Calculated properties

Within r²SCAN+rVV10, V3B4 in Immm (-3% uniaxial strain along [001]) is found to have a density of states within about 0.2 eV of the Fermi level of 0.380 states/eV per atom. Within DFT (r2SCAN), MnFe in Pm-3m is found to have a density of states within about 0.2 eV of the Fermi level of 1.178 states/eV per atom, a mean Fermi velocity of 3.037 10⁵ m/s, a spin polarisation near the Fermi level of -80.13 % and a largest spin moment on one atom of 3.469 μB.